Computed values

According to r2SCAN molecular dynamics, the recoil ejection of Cu from the surface of clean Cu(111) + 18.2 H/nm² (Cu kicked along the outward surface normal with 5.688 eV, bonded by 9 Cu-Cu and 3 Cu-H bonds, 0.85 Å beneath the topmost atom, 0.66 nm² supercell, T = 0 K, single trajectory) has a kinetic energy of the copper atom's motion normal to the surface at 126.15 fs into the trajectory of 0.58 eV and a kinetic energy of the copper atom's motion normal to the surface at 167.95 fs into the trajectory of 0.36 eV.